Calculated properties

Calculations on ScI3 [P63/m] (started as P63) with r²SCAN+D3(BJ)+SOC yield an energy relative to the P63/m structure of 0.00 meV/atom.